First-principles data

Within TASK on r2SCAN geometries, Zn-site-doped ZnO (P63mc, [Mn]/([Mn]+[Zn]) = 2.78%, N_Mn = 1.2×10²¹ cm⁻³) (neutral dopants arranged periodically, fixed undoped r2SCAN cell, without spin-orbit interaction) (remark: not checked against measurements; the valence band edge is ill-defined) is found to have a computed first moment of the majority-spin Mn d-derived in-gap band, measured from the VBM of 0.59 eV, a computed majority-spin in-gap Mn d level, bottom relative to E_VBM of 0.49 eV, a computed top of the spin-majority Mn d states within the gap relative to the valence band maximum of 0.69 eV, an occupation of the majority-spin Mn d level in the band gap of 100 % and a localisation on the Mn atom of the majority-spin in-gap Mn d band of 60 %.